1. tetragonal cuprous aluminum tetrabromide (CuAlBr4) in I-4, constrained to the CuGaBr4 lattice: PET-MAD-S 1.6 (machine-learned potential) elastic stiffness c44 12.20 GPa, Poisson's ratio νH in the Hill approximation 0.215, longitudinal wave velocity of the polycrystalline aggregate 2.355 km s⁻¹, polycrystalline transverse sound velocity 1.418 km s⁻¹, Debye temperature ΘD from the average sound velocity 150.6 K
2. cubic Ru3Ga in Pm-3m, constrained to the Fe3Ga lattice: r2SCAN elastic stiffness c44 151.8 GPa, Poisson's ratio νH in the Hill approximation 0.402, longitudinal wave velocity of the polycrystalline aggregate 6.853 km s⁻¹, polycrystalline transverse sound velocity 2.775 km s⁻¹, Debye temperature ΘD from the average sound velocity 408.0 K
3. tetragonal BaSrCa2Se8 in P422: SevenNet-l3i5 (machine-learned potential) elastic stiffness c44 18.39 GPa, Poisson's ratio νH in the Hill approximation 0.292, longitudinal wave velocity of the polycrystalline aggregate 3.623 km s⁻¹, polycrystalline transverse sound velocity 1.964 km s⁻¹, Debye temperature ΘD from the average sound velocity 216.4 K
4. rhombohedral PbLaPSe in R3m: MACE-MPA-0+D3(BJ) (machine-learned potential) elastic stiffness c44 34.18 GPa, Poisson's ratio νH in the Hill approximation 0.280, longitudinal wave velocity of the polycrystalline aggregate 3.518 km s⁻¹, polycrystalline transverse sound velocity 1.946 km s⁻¹, Debye temperature ΘD from the average sound velocity 212.4 K